Simulation summary

DFT-LDA predicts that TiO2 in the rutile structure ((100) film strained 50% of the way to the lattice of RhO2, space group Pnnm, the ideal rutile cell's axes, single domain at 0 K and fixed strain) (remark: the same calculation in r2SCAN+rVV10 missed its lab check; functionals disagree on whether it's polar; undoped rutile TiO2 comes out much too soft) has an isotropic average of the static dielectric tensor of 2910, a static k value in the film thickness direction of 353, a static dielectric constant along a of 353, a static εr along b of 293 and a static dielectric tensor component εcc of 8070.

DFT-LDA gives tetragonal P42/nmc HfO2 with Al and Nb substituting 6.25% and 6.25% of the cations, respectively (on a (001) polar-phase template at -2% epitaxial strain, in its own energetically favored orientation, one Hf28Al2Nb2O64 quasirandom configuration) (remark: the same calculation in r2SCAN+rVV10 missed its lab check; the tetragonal cell is distorted, and is tetragonal only on average) an average low-frequency dielectric constant at constant strain of 26.3, an out-of-plane static k value at fixed strain (4-fold axis perpendicular to the film plane) of 17.9, a lowest principal clamped static permittivity ε^S of 17.8, an intermediate principal component of the static permittivity tensor (clamped) of 26.8 and an ε_max^S (static, largest principal value) of 34.2.

HSE06 hybrid DFT gives Hf0.5Zr0.5O2, tetragonal, S.G. P42/nmc, 3.12% of cation sites occupied by Te (fully relaxed, single Zr16Hf15TeO64 SQS) (remark: the same calculation in r2SCAN+rVV10 missed its lab check; the tetragonal cell is distorted, and is tetragonal only on average; functionals disagree widely) an average low-frequency dielectric constant at constant strain of 30.7, a lowest principal clamped static permittivity ε^S of 19.1, an intermediate principal component of the static permittivity tensor (clamped) of 35.4 and an ε_max^S (static, largest principal value) of 37.6.

r2SCAN meta-GGA gives P42/nmc-phase HfO2 whose cation sites are 9.38% Co and whose O sites are 4.69% vacant, the vacancies compensating the dopant (fully relaxed, single Hf29Co3O61 SQS) (remark: the same calculation in r2SCAN+rVV10 missed its lab check; the tetragonal cell is distorted, and is tetragonal only on average) an average low-frequency dielectric constant at constant strain of 24.7, a lowest principal clamped static permittivity ε^S of 21.4, an intermediate principal component of the static permittivity tensor (clamped) of 24.7 and an ε_max^S (static, largest principal value) of 27.9.

r²SCAN+rVV10 with PBEsol's Born charges and ε∞ predicts that SrTiO3 (perovskite, 4 f.u. cell, 1 Zr in place of Ti) ((001) epi film, biaxial strain -1%, SG P1, pc axes a ≤ b, single domain, 0 K, const. strain) (remark: this method missed its lab check; for one orientation of the dopants; the cell is polar, so this may be a frozen ferroelectric's response; omits the quantum motion that keeps real SrTiO3 non-polar) has an isotropic average of the static dielectric tensor of 466, a static k value in the film thickness direction of 42.3, a static dielectric constant along a of 660, a static εr along b of 690 and a static dielectric tensor component εcc of 42.3.

DFT-LDA gives TiO2 in the rutile structure ((101) film strained 25% of the way to the lattice of SnO2, space group P21/c, the ideal rutile cell's axes, single domain at 0 K and fixed strain) (remark: the same calculation in r2SCAN+rVV10 missed its lab check; its symmetry isn't settled; undoped rutile TiO2 comes out much too soft) an isotropic average of the static dielectric tensor of 540, a static k value in the film thickness direction of 456, a static dielectric constant along a of 410, a static εr along b of 354 and a static dielectric tensor component εcc of 850.

DFT (PBEsol) predicts that Sr-doped monoclinic ZrO2 (P21/c) with Sr on 3.12% of cation sites and charge-compensating vacancies on 1.56% of O sites (on a (001) polar-phase template at -2% epitaxial strain, in its own energetically favored orientation, one Zr31SrO63 quasirandom configuration) (remark: not checked against measurements) has an average low-frequency dielectric constant at constant strain of 19.7, a zero-frequency out-of-plane permittivity, strain-clamped, with the long axis along the film normal and an in-plane twofold axis of 16.8, an ε∞ (mean) of 5.28, a lowest principal clamped static permittivity ε^S of 16.6, an intermediate principal component of the static permittivity tensor (clamped) of 20.8 and an ε_max^S (static, largest principal value) of 21.8.

DFT-LDA predicts that titanium-doped Hf0.5Zr0.5O2 in the polar Pca2_1 phase, Ti on 9.38% of cation sites (fully relaxed, single Zr15Hf14Ti3O64 SQS) has an average low-frequency dielectric constant at constant strain of 26.1, a static dielectric tensor component ε11 at fixed strain, with 1 along the long axis a of 22.6, a κ along b (static, fixed strain) of 28.4 and an εc at fixed strain (static, polar axis) of 27.3.

r2SCAN meta-GGA gives Si-doped m-HfO2 (P21/c), 9.38 cat% Si (fully relaxed, single Hf29Si3O64 SQS) (remark: the monoclinic phase is strongly distorted) an average low-frequency dielectric constant at constant strain of 18.8, a lowest principal clamped static permittivity ε^S of 15.3, an intermediate principal component of the static permittivity tensor (clamped) of 18.5 and an ε_max^S (static, largest principal value) of 22.6.

r2SCAN meta-GGA gives orthorhombic Pca2_1 HfO2 with Gd and Ce on 6.25% and 3.12% of the cation sites and compensating V_O on 1.56% of the O sites (fully relaxed, single Hf29Gd2CeO63 SQS) an average low-frequency dielectric constant at constant strain of 22.6, a static dielectric tensor component ε11 at fixed strain, with 1 along the long axis a of 19.9, a κ along b (static, fixed strain) of 24.0 and an εc at fixed strain (static, polar axis) of 23.8.

r²SCAN+rVV10 with PBEsol's Born charges and ε∞ gives anatase TiO2 with 4 Ga for Ti and 2 O vacancies in 8 formula units (lowest arrangement found, stress-free, space group P1, the ideal anatase cell's axes a ≤ b, single domain at 0 K and fixed strain) (remark: this method missed its lab check; the anatase cell is probably only metastable; the anatase cell is partly reconstructed) an isotropic average of the static dielectric tensor of 18.3, a static dielectric constant along a of 13.1, a static εr along b of 22.8 and a static dielectric tensor component εcc of 19.1.

DFT (PBEsol) predicts that tetragonal (P42/nmc) Hf0.5Zr0.5O2 with Ge on 6.25% of the cation sites and Ti on 6.25% of the cation sites (stress-free, one quasi-random Hf14Zr14Ge2Ti2O64 cell) (remark: the same calculation in r2SCAN+rVV10 missed its lab check; the tetragonal cell is distorted, and is tetragonal only on average; the cell is held, and may deform if free; functionals disagree widely) has an average low-frequency dielectric constant at constant strain of 45.7, a lowest principal clamped static permittivity ε^S of 20.8, an intermediate principal component of the static permittivity tensor (clamped) of 47.2 and an ε_max^S (static, largest principal value) of 69.2.

DFT-LDA gives Ba-doped monoclinic HfO2 (P21/c) with Ba on 3.12% of cation sites and charge-compensating vacancies on 1.56% of O sites (fully relaxed, single Hf31BaO63 SQS) an average low-frequency dielectric constant at constant strain of 17.7, a lowest principal clamped static permittivity ε^S of 14.6, an intermediate principal component of the static permittivity tensor (clamped) of 18.8 and an ε_max^S (static, largest principal value) of 19.8.

DFT-LDA gives polar orthorhombic (Pca21) Hf0.5Zr0.5O2 with Y on 6.25% of the cation sites and compensating vacancies on 1.56% of the O sites ((001) film at +3% biaxial strain, one quasi-random Hf15Zr15Y2O63 cell) (remark: not checked against measurements) an average low-frequency dielectric constant at constant strain of 26.1, a κ along the surface normal of the film (static, fixed strain) of 26.6, an ε∞ (mean) of 5.24, a static dielectric tensor component ε11 at fixed strain, with 1 along the long axis a of 22.0, a κ along b (static, fixed strain) of 29.8 and an εc at fixed strain (static, polar axis) of 26.6.

DFT (PBEsol) gives m-phase HfO2 (P21/c) containing gallium at 9.38% and phosphorus at 9.38% of all cations (fully relaxed, single Hf26Ga3P3O64 SQS) an average low-frequency dielectric constant at constant strain of 17.8, a lowest principal clamped static permittivity ε^S of 15.4, an intermediate principal component of the static permittivity tensor (clamped) of 17.1 and an ε_max^S (static, largest principal value) of 21.0.

DFT-LDA gives perovskite BaTiO3 with 1 Mg for Ti and 2 Ta for Ti in 8 formula units (lowest arrangement found, stress-free, space group Cm, pseudocubic axes a ≤ b ≤ c, single domain at 0 K and fixed strain) (remark: the same calculation in r2SCAN+rVV10 missed its lab check; the cell is polar, so this may be a frozen ferroelectric's response) an isotropic average of the static dielectric tensor of 71.6, a static dielectric constant along a of 76.9, a static εr along b of 76.9 and a static dielectric tensor component εcc of 61.0.